DFT results

Compound & Space group & Method & Remark & Mixing energy relative to Ba$_{2}$SnBiO$_{6}$ and Sr$_{2}$SnBiO$_{6}$ in the Fm$\bar{3}$m structure [meV atom⁻¹] \\
\hline
BaBiO$_{6}$SnSr & F$\bar{4}$3m, No. 216 & HSE06 hybrid DFT & doubtful: it includes the strain energy of another functional's geometry & 2.189 \\